| Compound | Space group | Case | Method | Remark | Result |
|---|---|---|---|---|---|
| uncovered (110) face of molybdenum | - | surface Mo atom (bonded to H and 10 Mo; level with the adsorbate-free surface's top heavy atom; one of 3 alike) beside the adsorbed product of the step aniline → NHPh* + H* (aniline dissociates at a bond to H), coverage 0.89 per nm² | r2SCAN on r2SCAN+rVV10 geometries | the product may have lower forms | ground-state QTAIM charge of Mo 0.14 e; net Bader charge of the core-ionized molybdenum atom, core-hole charge included -0.31 e |
| amorphous In-Ga-Zn oxide (In:Ga:Zn = 10:1:1) | - | In atom (bonded to 6 O; 3.82 Å from the defect) at interstitial H (charge +1; as a hydroxyl; nearest metals Zn at 2.2 Å, In at 2.5 Å, In at 2.6 Å, In at 2.7 Å and In at 2.9 Å) | r²SCAN | such values missed their lab check, which had only other elements; a learned potential made the glass | C_Q (e²qQ/h) of ¹¹⁵In -236 MHz; EFG asymmetry parameter η 0.60 |
| amorphous In-Ga-Zn oxide (In:Ga:Zn = 2:2:1) | - | Ga atom (bonded to 4 O at 1.81 to 1.87 Å) (the lower in coupling of 2 such), defect-free, quenched sample 8 | LAK on r2SCAN geometries | such values missed their lab check; a learned potential made the glass | gallium-71 quadrupolar coupling C_Q -16.9 MHz |
| amorphous In-Ga-Zn oxide (In:Ga:Zn = 4:2:3) | - | O atom (neighbours Zn at 1.95 Å (which has 5 O), In at 2.04 Å (5 O), In at 2.12 Å (6 O); 2.78 Å from the defect) at an O vacancy (charge 0; the missing O was bonded to 4 In; nearest metals In at 2.2 Å, In at 2.2 Å, In at 2.4 Å, In at 2.4 Å and In at 3.1 Å), 1 eV broadening, energy scale calibrated to ZnO's measured peak | r2SCAN with a full core hole | not checked against measurements; a learned potential made the glass | X-ray absorption cross-section σ at O K-edge peak 1 of 4 0.83 Mb; σ_peak (O K-edge, 2nd of 4 peaks) 0.72 Mb; O K-edge XANES peak cross-section (peak 3 of 4) 0.75 Mb; σ_abs at the 4th of 4 O K-edge maxima 0.49 Mb |
| Co native oxide surface model: wurtzite CoO(0001), 5.7 OH/nm², all bridging | - | reaction MoF6 → MoF5* + F*, 1.40 nm² cell | r2SCAN+rVV10 | this method missed its lab check on barriers; a higher saddle may lie on the way; a lower path may exist; other bonds change too; the saddle may be that of another motion | ΔE‡ relative to the separated reactants -2.67 eV |
| OH-terminated SiO2(101) (α-cristobalite, single silanols, 4.9 OH nm⁻²) | - | etch step (*O)3Sn(OH) + HCl(g) → (*O)3SnCl + H2O(g) (HCl replacing OH; Sn in place of the reacting Si atom), 1.63 nm² cell | HSE06-D3(BJ)//r2SCAN+rVV10 | r2SCAN+rVV10 missed its lab check on barriers; a higher saddle may lie on the way; the saddle covers only a later part of the step; the saddle covers only part of the step | energy barrier for the back reaction from the adsorbed product complex 0.24 eV |
| a-InGaZnO (In:Ga:Zn = 3:1:1) | - | O atom (neighbours Zn at 1.99 Å (which has 4 O), In at 2.14 Å (6 O), In at 2.23 Å (6 O), In at 2.35 Å (6 O)), defect-free, quenched sample 2, 1 eV broadening, energy scale calibrated to ZnO's measured peak | r2SCAN with a full core hole | such values missed their lab check; a learned potential made the glass | O K-edge onset energy (σ = 0.25 Mb) 531.74 eV; centroid energy of the O K-edge absorption spectrum between 528 and 548 eV 538.21 eV; O K-edge XAS peak position (1st of 3 peaks) 533.4 eV; O K-edge photoabsorption peak location (no. 2 of 3) 537.2 eV; photon energy at the 3rd of 3 O K-edge absorption maxima 539.7 eV |
| amorphous Si2N2O | - | reaction Si-N + HF → Si-F + H-N of one molecule with one Si-N bond, at one 1.75 Å bond picked as typical, with the attacked Si bonded to 4 N, and the leaving N to 3 Si at angles of 109° and 121° to the bond | rev-vdW-DF2 on r2SCAN+rVV10 geometries | barely checked against measurements; a learned potential made the glass; probably about 0.2 eV too low, to judge by coupled cluster on molecules; the attacked bond doesn't fully break | E_TS (vs. free gas + empty glass) 1.58 eV; E_a (from the molecule's lowest state next to the bond) 1.91 eV |
| adsorbed Mo(H2O)(NH2) on β-phase Mo2N(001) with a mixed Mo–N termination | - | - | RPBE//rev-vdW-DF2 | the same calculation in rev-vdW-DF2 missed its lab check | formation energy referenced to solid Mo and gas-phase NH3, H2O and H2 0.46 eV |
| uncovered (111) face of aluminum | - | C atom (bonded to H and 2 C) of intact adsorbed acetylacetone (enol), coverage 0.91 per nm² | r2SCAN on r2SCAN+rVV10 geometries | - | ground-state QTAIM charge of C 0.06 e; net Bader charge of the core-ionized carbon atom, core-hole charge included -1.27 e; adsorbate Bader electron gain in the core-hole state (overstates charge transfer) 0.48 |
| Zr(NMe2)4 adsorbed on Ir(111), with a quarter layer of O in fcc hollows (2×2) | - | coverage 0.98 per nm², intact | rev-vdW-DF2 | - | closest bonding distance of adsorbate Zr to surface Ir 2.81 Å |
| amorphous In-Zn oxide (In:Zn = 5:1) | - | O atom (bonded to 3 In; 3.52 Å from the defect) at interstitial H (charge -1; as H on metal; nearest metals In at 1.9 Å, In at 2.0 Å, In at 2.7 Å, In at 2.9 Å and In at 3.4 Å) | HSE06 on r2SCAN geometries | such values missed their lab check; a learned potential made the glass; usually not the lowest form at this charge; includes a lasting rearrangement of the glass | ¹⁷O C_Q 3.45 MHz |
| native copper oxide, modeled as Cu2O(100) with 5.6 bridging OH groups per nm², versus SiOCH, modeled as methylated amorphous SiO2 with 2.8 Si-CH3 and 1.4 OH groups per nm² | - | initial uptake of bis(ethylcyclopentadienyl)ruthenium after the inhibitor (dimethylamino)trimethylsilane (100 Pa; a layer with a one-molecule gap in each cell wherever it stays, which leaves SiOCH with none), precursor at 10 Pa | transition-state theory on HSE06-D3(BJ)//r2SCAN+rVV10 (no better than guessing on published processes) | r2SCAN+rVV10 missed its lab check on sticking probabilities; first steps on ideal surfaces, not a film's selectivity; one patch of a glass that a learned potential made; the limits are for a further step that takes 1 s or no time; the slab may have a lower form; this approach missed its lab check on selectivity; uptake on SiOCH may be too high; uptake on oxidised Cu is rough | lower limit of the base-10 logarithm of the rate of uptake on oxidised Cu relative to that on SiOCH at 150 °C 2.5; upper bound on log10(r_ox-Cu/r_SiOCH) at 150 °C 5.8 |
| the reaction TiF3* → TiF2* + F* on Al-terminated γ-TiAl(110) | - | - | r2SCAN+rVV10//rev-vdW-DF2 | the same calculation in rev-vdW-DF2 missed its lab check; the energy of spin polarization is rev-vdW-DF2's; the slab's lower magnetic state isn't used | forward barrier E_a,fwd, referenced to the adsorbed reactant 0.88 eV |
| Al3Lu | Pm-3m | migration of a lattice Al atom into a neighboring V_Al site, 2.94 Å jump with fractional vector 0.5, 0, 0.5 | PBEsol + a wind-force scattering model | the same calculation in r2SCAN missed its lab check; its sign is often wrong in transition metals | wind effective valence times resistivity, K, with the current parallel to the atomic jump (negative sign for a wind force along the electron flow) -95 uOhm cm |
| MgAl2O4 spinel | - | Hf-on-Mg substitution (Hf_Mg) | G₀W₀@r2SCAN + r2SCAN relaxation energies | spin-orbit coupling matters here, and is left out; less sure for a partly filled d or f shell; the host's gap may be too narrow; not converged with the cell's size; not checked against measurements | ε(2+/+) − E_v 6.76 eV |